DFT results

thorium nitride fluoride (space group #166) was studied in HSE06, where its magnetic moment equals 0.00 μB/atom.